Computed values

We ran PBE on ScGaN2 (space group R-3m) (+1.5% uniaxial strain along [0001]) and found that its hole effective mass (harmonic mean over directions) is 0.592 m_0, its energy relative to the unstrained structure is 2.734 meV atom⁻¹ and its σ (uniaxial, tension positive) is 5.614 GPa.
When a 2D slab of MoWTe4 (strained +0.8% along both in-plane axes) is calculated with Stillinger-Weber (force field), the energy relative to the unstrained structure is 1.514 meV atom⁻¹ and the average in-plane stress (tensile positive) is 0.812 N/m.
We ran EAM (force field) on 4H-Ag (space group P63/mmc) (+1.5% uniaxial strain along [1-100], other dimensions held) (remark: without LO-TO splitting) and found that its top zone-centre optical mode is 161 1/cm.
When rutile stannic oxide ((001) biaxial strain, ε = -1%) is calculated with PBEsol (remark: without LO-TO splitting), the top zone-centre optical mode is 754 1/cm. In the lab, unstrained SnO2 (rutile, P42/mnm) shows a highest zone-centre phonon of 782 cm⁻¹ (single crystal, B2g, Raman active).
When a 2D slab of Hf2Te3S3 (strained +1% along both in-plane axes) is calculated with PBE, the N(E) within ~0.2 eV of EF is 0.191 states/eV per atom.
When PbSnSTe (space group C2/m) is calculated with PBE, the lattice constant a is 14.52 angstrom, the b-axis lattice constant is 4.390 angstrom, the lattice constant c is 7.612 angstrom, the density is 6.750 g/cc, the ⟨dNN⟩ is 3.015 angstrom and the lattice parameter β (conventional cell) is 100.1 degrees.
When GeTiO3 (space group Pm-3m, cubic) is calculated with LAK, the bulk modulus B0 is 187 GPa.
We ran r²SCAN on aluminium arsenate (AlAsO4) (space group P3_121, trigonal) and found that its computed bandgap is 4.92 eV.